Computed values

Compound & Space group & System & Functional & Density of states within about 0.4 eV of the Fermi level [states/eV per atom] \\
\hline
zirconium triselenide & P2$_1$/m, no. 11 & - & r²SCAN-L & 0.075 \\
In$_3$Au$_4$Pd$_2$ & C2/c, no. 15 & - & HSE06 hybrid DFT & 0.252 \\
GaNi$_4$Sc$_2$Ge$_3$ & P$\bar{4}$m2, no. 115 & Zn$_\text{Ge}$ center (4-fold site), 1 out of 12 & r2SCAN meta-GGA & 0.616 \\
monoclinic cobalt diantimonide & - & - & optPBE-vdW & 0.287 \\